Computed values

[r2SCAN] MgCdSnF6 in P312: tin electric field gradient (Vzz) = -0.24 ×10²¹ V/m², EFG asymmetry parameter η at the Sn site = 0.00, fluorine electric field gradient (Vzz) = -5.40 ×10²¹ V/m², EFG asymmetry parameter η at the F site = 0.46
[r2SCAN] Nb5In2 in C2/m: optical reflectivity R at 450 nm = 51 %, optical reflectivity R at 550 nm = 54 %, optical reflectivity R at 633 nm = 57 %, optical reflectivity R at 650 nm = 57 %
[r2SCAN] Fe5Pt in Cmmm: absorption cross section per unit volume of a small sphere in water from 400 to 700 nm = 16 μm²/μm³, absorption cross section per unit volume of a small sphere in water from 700 to 1350 nm = 5.0 μm²/μm³
[r2SCAN+rVV10] CsNaVSe3 in Cmcm: spontaneous magnetization = 0.067 T
[r2SCAN] ZnGa6Al2 in P-6m2: ħω_p (intraband, unscreened) = 10.67 eV, minimum Drude plasma frequency over polarization directions = 10.61 eV, lowest bulk plasmon energy = 14.02 eV, plasmonic quality factor −ε1/ε2 at 633 nm = 4.4, total solar absorptance of an opaque surface = 5 %, fraction of daylight transmitted by a 10-nm-thick film = 9 %
[r2SCAN+U shifted to the HSE06 gap] Ca2V(HPO4)2(PO4)·H2O in C2/c: lowest photon energy with direct absorption coefficient α_dir ≥ 1 μm⁻¹ = 3.39 eV, calculated absorption onset energy minus bandgap = 0.03 eV, lowest photon energy with direct absorption coefficient α_dir ≥ 10 μm⁻¹ = 6.76 eV, α_dir(589 nm) = 0.00 per μm, photovoltaic efficiency limit of a 0.5 μm film from direct optical transitions = 0.9 %
[r2SCAN] BiSbO4 in Cmcm: ΔE_hull = 82 meV per atom, E_coh = 4.13 eV per atom, ρ_calc = 8.00 g cm⁻³, E_form (SOC) = -1.344 eV per atom
[r2SCAN] La10Si17 in Imm2: Fermi-level DOS projected onto La 5d orbitals (per eV per La atom) = 0.44, Fermi-level DOS projected onto La 4f orbitals (per eV per La atom) = 0.075, Fermi-level DOS projected onto Si 3p orbitals (per eV per Si atom) = 0.17
[r2SCAN] Sc4BiSb2Se in P2/m: absorption cross section per unit volume of a small sphere in water from 400 to 700 nm = 13 μm²/μm³, absorption cross section per unit volume of a small sphere in water from 700 to 1350 nm = 6.2 μm²/μm³
[r2SCAN] CuNi2Se4 in Fd-3m: ωp = 2.91 eV, r.m.s. Fermi speed = 3.59 ×10⁵ m/s, ρ·λ = 22.2 ×10⁻¹⁶ Ω m², spin polarization of the current = 78 %
[r2SCAN+U+rVV10] FeCl2F2 in Cmmm: Fe 3d PDOS per atom integrated over occupied states = 5.6, centre of gravity of the occupied Fe 3d states with respect to the top of the valence band = -6.36 eV, Cl 3p PDOS per atom integrated over occupied states = 5.2, centre of gravity of the occupied Cl 3p states with respect to the top of the valence band = -1.56 eV, F 2p PDOS per atom integrated over occupied states = 5.6, centre of gravity of the occupied F 2p states with respect to the top of the valence band = -4.09 eV
[r2SCAN+rVV10] Ca2SnBi2 in P63/mmc: elastic constant C11 = 69.4 GPa, elastic constant C12 = 51.3 GPa, elastic constant C13 = 22.0 GPa, elastic constant C33 = 41.1 GPa, elastic constant C44 = 13.0 GPa
[r2SCAN] Sr7Ge3 in P63mc: electron population outside the atomic regions per formula unit = 0.63
[r2SCAN] MgTaNi2 in P4/mmm: density of electronic states at εF = 0.65 per eV per atom
[r2SCAN] BiInRuO6 in P-31c: resistivity–mean free path product along the worst axis = 88.4 ×10⁻¹⁶ Ω m², spin polarization of the current = 28 %
[r2SCAN] Y3Mg2In4 in C2/m: elastic constant C11 = 118 GPa, elastic constant C12 = 36.5 GPa, elastic constant C13 = 21.0 GPa, elastic constant C22 = 122 GPa, elastic constant C23 = 35.1 GPa, elastic constant C33 = 118 GPa
[r2SCAN+rVV10] C10H18N2O6Zn2 in P21/c: Bader partial charge averaged over N sites = -1.10 e, Bader partial charge averaged over H sites = 0.12 e, Bader partial charge averaged over Zn sites = 1.31 e, Bader partial charge averaged over C sites = 0.51 e, Bader partial charge averaged over O sites = -1.28 e
[r2SCAN+U] WMoO4 in Cmmm: Pugh's ratio B/G = 2.35, vl = 6.74 km/s, transverse elastic wave velocity vt = 3.51 km/s, average speed of sound = 3.93 km/s, Debye temp. = 514 K, minimum lattice thermal conductivity κ_min = 1.5 W/m·K
[r2SCAN shifted to the HSE06 gap] LiMnRuO6 in C2: calculated absorption onset energy minus bandgap = 0.03 eV, lowest photon energy with direct absorption coefficient α_dir ≥ 10 μm⁻¹ = 1.75 eV, α_dir(589 nm) = 13 per μm, photovoltaic efficiency limit of a 0.5 μm film from direct optical transitions = 29.9 %
[r2SCAN] PdPt3Zn4 in I4/mmm: ωp = 7.15 eV, r.m.s. Fermi speed = 12.0 ×10⁵ m/s, ρ·λ = 11.8 ×10⁻¹⁶ Ω m², ωp,min = 6.20 eV, ωp,max = 8.75 eV, resistivity × MFP along the best axis = 8.00 ×10⁻¹⁶ Ω m²
[r2SCAN+rVV10] La3MnAlSe7 in P63: calculated Eg = 1.98 eV
[r2SCAN] YCo2AlC in Cmcm: elastic constant C44 = 58.7 GPa, elastic constant C55 = 105 GPa, elastic constant C66 = 77.3 GPa
[r2SCAN] Nb5Ni4As4 in I4/m: ωp = 2.23 eV, r.m.s. Fermi speed = 2.39 ×10⁵ m/s, ρ·λ = 24.7 ×10⁻¹⁶ Ω m², ωp,min = 2.16 eV, ωp,max = 2.35 eV, resistivity × MFP along the best axis = 22.8 ×10⁻¹⁶ Ω m²
[r2SCAN] La4CoAu in C2/c: calculated energy gap including spin-orbit interaction = 0.00 eV